Simulation summary

Be-doped monoclinic HfO2 (P21/c) with Be on 3.12% of cation sites and charge-compensating vacancies on 1.56% of O sites, epitaxially strained to the (001) plane of the polar phase at 0% biaxial strain, in its own lowest-energy orientation, single Hf31BeO63 SQS / r²SCAN+rVV10 (remark: not checked against measurements) / mean static k value at fixed strain 17.1 / static εzz at fixed strain, z along the film normal, the long axis along z and the twofold axis normal to z 14.5 / mean optical dielectric constant 4.53 / smallest principal static relative permittivity, strain-clamped 14.2 / intermediate principal value of the clamped static dielectric tensor 18.5 / largest principal low-frequency dielectric constant, clamped (fixed strain) 18.7
gaseous AlMePh, name: methyl(phenyl)aluminium / ωB97M-V without VV10//ωB97X-D3(BJ) / magnitude of the dipole moment 0.35 D
Si-O bond breaking by H3PO4(aq) in SiO2 modeled as a Si(OH)F2-OSiH3 cluster, 3 additional explicit water molecules, 1 M etchant, associative mechanism / PBE0-D3(BJ)/SMD//B3LYP-D4 (remark: this method missed its lab check) / Gibbs energy of activation at 25 °C taken as the largest increase from the reactants or any preceding minimum 49.0 kJ/mol / log10 of the Eyring rate constant per bond (s⁻¹) at 25 °C and 1 M etchant 4.2
RuO4 adsorbed on the Ru(0001) surface precovered with 7.9 × 10^14 CO/cm², surface cell area 1.02 nm² / r²SCAN+rVV10//rev-vdW-DF2 (remark: the same calculation in rev-vdW-DF2 missed its lab check on clean surfaces; a bond is so stretched that an adsorbate may be little more than its pieces; an adsorbed state may be short-lived; it may split as it lands; a ligand has nearly left the adsorbed molecule) / adsorption energy ΔE_ads (exothermic negative) -4.22 eV / weakening of adsorption relative to the clean surface (positive if weaker) 1.22 eV
the reaction MoO(NH2)Cl* → MoO(NH2)* + Cl* on Mo/N-terminated β-Mo2N(001) / rev-vdW-DF2 (remark: this method puts whole depositions too far uphill) / ΔE_rxn (species adsorbed separately) -0.25 eV
gas-phase reaction AlMe3(OMe2) → AlMe3 + Me2O / a collision-limit estimate on ωB97M-V//PBE0-D3(BJ) (remark: not checked against measurements) / log10 of an upper bound on the high-pressure rate constant in s⁻¹ at 200 °C 9.0 / log10 of an upper bound on the high-pressure rate constant in s⁻¹ at 300 °C 10.5 / log10 of an upper bound on the high-pressure rate constant in s⁻¹ at 400 °C 11.5
amorphous indium gallium zinc oxide with an atomic ratio of In:Ga:Zn = 3:1:1, In atom (bonded to 6 O; 3.77 Å from the defect) at an O vacancy holding one H (charge -1; as H on metal; the missing O was bonded to 2 In and 1 Ga; nearest metals Ga at 1.9 Å, In at 2.2 Å, In at 2.5 Å, In at 3.5 Å and In at 3.7 Å) / HSE06 on r²SCAN geometries (remark: such values missed their lab check, which had only other elements; a learned potential made the glass; it may ionize in a larger cell; metals trap two of the electrons, and in HSE06 such forms are almost never as stable as charge +1) / C_Q(¹¹⁵In) 222 MHz
wurtzite AlN [P63mc], interstitial Zn / HSE06 (remark: a lower state may be missing; this method missed its lab check) / highest stable charge state 2 e
amorphous indium gallium zinc oxide with an atomic ratio of In:Ga:Zn = 1:3:2, Ga atom (bonded to 4 O; 3.95 Å from the defect) at interstitial H (charge -1; as H on metal; nearest metals Ga at 1.6 Å, Zn at 1.8 Å, Ga at 3.0 Å, Ga at 3.3 Å and Zn at 3.4 Å) / HSE06 on r²SCAN geometries (remark: such values missed their lab check; a learned potential made the glass; usually not the lowest form at this charge) / ⁷¹Ga C_Q -12.9 MHz
elementary step SiClF2* + * → SiF2* + Cl* on CoSi2(111) with Si termination / harmonic transition-state theory on RPBE//rev-vdW-DF2 / log10 k_fwd (s⁻¹) at 200 °C 7.4 / log10 k_fwd (s⁻¹) at 300 °C 8.3 / log10 k_fwd (s⁻¹) at 400 °C 9.0 / base-10 logarithm of the per-site reverse rate constant in s⁻¹ at 300 °C and unit coverages 11.0
Al_Pd in a-Pd80Si20, site-averaged / r2SCAN (remark: not checked against measurements; a learned potential made the glass; some hops differ from the host atom's; sites were chosen for an easy hop of the host's atom) / solute–vacancy binding energy for an adjacent Pd vacancy (positive = attraction) -0.08 eV
gas-phase dissociative ionization e⁻ + PHEt → PEt⁺ + H + 2 e⁻ / ωB97M-V//ωB97X-D3(BJ) (remark: not checked against measurements) / Eth (thermochemical, 0 K) 11.23 eV
the aqueous cleavage of the Si-N bond of Si(OH)3-NHSi(OH)3 (a cluster model of silicon nitride) by water (helped by H3PO4), 3 further explicit waters, etchant at 1 mol/L, associative path / r²SCAN-D4/SMD//B3LYP-D4 (remark: this method missed its lab check; a structure keeps a stray imaginary mode) / free energy of the second transition state (Si–N bond breaking and hydrogen transfer) with respect to the isolated reactants at 25 °C 25.9 kJ/mol
Ru4 cluster adsorbed on clean RuO2(110), lowest total energy among the structures sampled, no cluster-surface reaction / r²SCAN+rVV10 (remark: this method missed its lab check; the slab's magnetism may be an artefact) / energy released per atom when isolated adatoms aggregate into the cluster (positive if exothermic) 1.38 eV / E/atom above the bulk metal 1.71 eV / mean adsorption energy per atom relative to free atoms (positive = exothermic) 4.97 eV
the gas-phase dissociative ionization e⁻ + In(SH)2 → In(SH) + SH⁺ + 2 e⁻ / ωB97M-V//ωB97X-D3(BJ) (remark: not checked against measurements) / Eth (thermochemical, 0 K) 11.79 eV
mono-H-terminated Si(111), one H per top-layer Si, etch step (*Si)3SiH + HF(g) + HF(g) → (*Si)3SiF + HF(g) + H2(g) (HF replacing H, with a second HF as the proton's relay), 1.15 nm² surface cell / transition-state theory on rev-vdW-DF2//r²SCAN+rVV10 (remark: r2SCAN+rVV10 missed its lab check on barriers) / log10 of the rate constant (s⁻¹) from the adsorbed state at 25 °C -6.5 / log10 of the rate constant (s⁻¹) from the adsorbed state at 250 °C 1.0 / log10 of the rate constant (s⁻¹) from the adsorbed state at 600 °C 4.9
InGaZnO4 (amorphous), In atom (bonded to 5 O and 1 H; to 6 O without the defect; 2.21 Å from the defect) at an O vacancy holding one H (charge +1; as H on metal; the missing O was bonded to 3 In and 1 Zn; nearest metals In at 2.1 Å, In at 2.3 Å, In at 2.4 Å, Zn at 2.4 Å and Zn at 3.0 Å) / r2SCAN (remark: not checked against measurements; a learned potential made the glass; without the cell's charged background, about 0.2 eV higher per unit of positive charge; with the core hole its sign may differ) / initial-state contribution to the In 1s binding energy shift from the average over In atoms in the defect-free film 0.17 eV / change in the atom's initial-state In 1s binding energy on introducing the defect 0.49 eV
free-standing (001) slab of monoclinic (P21/c) HfO2 with 6 cation layers, adsorbate density 4 H2O/26 Å² on each face / one-shot HSE06 on r²SCAN+rVV10 orbitals and geometries (remark: not checked against measurements; some molecules are loosely bound and turn easily; sensitive to the arrangement of H; the k-mesh can miss a band edge) / ionisation energy (mean of both faces) 7.54 eV / electron affinity E_vac − EC (avg. of both sides) 1.67 eV / computed E_gap (counting any surface states) 5.9 eV
the gas-phase reaction TiCp(NMe2)3 + NH3 → TiCp(NH2)(NMe2)2 + HNMe2 / CCSD(T)//PBE0-D3(BJ) (remark: not checked against measurements) / ΔH_rxn at 298 K 6.9 kJ/mol
HF on OCH3-functionalized α-cristobalite SiO2(101) (4.9 OCH3 per nm²), associative (non-dissociative) adsorption at 0.61 nm⁻² / RPA+rSE@PBEsol//r²SCAN+rVV10 (remark: not checked against measurements) / adsorbate binding energy Eb (more negative = stronger binding) -0.54 eV
V_O with 2 added H near the a-Al2O3/a-InGa3Zn2O8 interface, 1.2 Å from interface 1 on the amorphous Al2O3 side / r2SCAN (remark: one site in one model; shallow levels aren't counted; the passivant doesn't stay bonded at the defect; includes a wider rearrangement of the stack; its depth differs with its charge) / energetically favored charge state with the Fermi level at the top of the valence band of amorphous InGa3Zn2O8 4 e / stable charge q with the Fermi energy at the amorphous InGa3Zn2O8 conduction-band edge 2 e
BCC W(110)/FCC Cu(111) contact with 7 × 10¹⁴ atoms/cm² of interfacial oxygen, stack order bottom → top, 14:18 coincidence-lattice match, strained by at most 1.3%, twist angle 6° between consecutive crystals' close-packed rows / PBEsol (remark: the same calculation in r2SCAN missed its lab check; an idealized interface) / minimum work of separation 2.03 J/m^2
bare tungsten(110), reaction Ta(NMe2)5 → Ta(NMe2)4* + NMe2* (Ta(NMe2)5 = pentakis(dimethylamido)tantalum) at a full inhibitor layer of bis(dimethylamino)dimethylsilane (bound by SiMe2(NMe2)2 → SiC4H12N* + C2H6N*; 1.3 per nm²), 1.48 nm² supercell / r²SCAN+rVV10 (remark: the inhibitors move aside, over an unknown barrier) / Ta–N distance between the reacting atoms in the transition state 2.99 Å / N–W distance between the reacting atoms in the transition state 2.33 Å
the aqueous equilibrium [Ag(H2O)5]⁺ + CH2N5⁻ ⇌ [Ag(CH2N5)(H2O)] + 4 H2O, ligand, in any protonation state: 5-aminotetrazolate / DLPNO-CCSD(T)/CBS//B3LYP-D4 plus ωB97M-V/SMD solvation with no outer waters (remark: the same calculation in ωB97M-V/SMD missed its lab check; the method's mean absolute error on like measurements is 9.5 log units; a structure keeps a stray imaginary mode) / decadic logarithm of the complexation constant at 25 °C 11.4